| Crystal | Symmetry | System | Theory | Result | lab value |
|---|---|---|---|---|---|
| MgO (magnesium oxide) | - | gap: G0W0, wavelength: 589, thickness: 500 | r2SCAN meta-GGA | calculated EP at the smallest direct gap 12.29 eV | - |
| monoclinic ScBe3AlC3 | P21/m | (10-1) surface | r2SCAN meta-GGA | surface energy per unit area 1.44 J m⁻² | - |
| SiO2: α-quartz with 1 N, 2 Na and 2 H added, and 1 O removed, in charge state +1, structure 3708ce | - | - | Our DFT code (PBEsol) | energy relative to the starting structure 0.18 eV | - |
| 10^19.3 cm⁻³ Zn-doped GaSb from growth at 500 °C and anion share 0.55 | - | - | Our DFT code (r2SCAN) | log₁₀ of the free-hole density nh in cm⁻³ 19.30; supersaturation of the dopant -0.643 eV | - |
| CrB-type HfPt | - | (010) surface | GGA-PBE | surface energy per unit area 1.70 J m⁻² | - |
| GdSBr | Pmmn | - | r2SCAN+rVV10 | layer exfoliation energy 13.2 meV/Å^2 | - |
| 10^17 cm⁻³ N-doped ZnO from growth at 900 °C and anion share 1 | - | - | VASP (PBEsol) | acceptor ionization energy 0.404 eV | - |
| cubic LaNi | Pm-3m | - | r2SCAN meta-GGA | E_form -0.17 eV/atom | LaNi (CrB type, Cmcm): formation enthalpy -49.6 kJ/mol |
| CsOs2P2 | I4/mmm | - | GGA-PBE | density 8.24 g/cm3; decomposition energy (negative if stable) -41 meV/atom; cohesive energy 5.27 eV/atom; total density of states (TDOS) at EF 0.52 per eV per atom | - |
| tetragonal Dy5Pd2Pb | I4/mcm | - | r2SCAN meta-GGA | E_form -0.72 eV/atom | - |
| Li3OCl | Pm-3m | (100) surface | r2SCAN+rVV10 | surface energy per unit area 0.62 J m⁻² | - |
| orthorhombic Th2Ni5Ru3P | Amm2 | - | GGA-PBE | average volume per atom 15.6 Å³ per atom | - |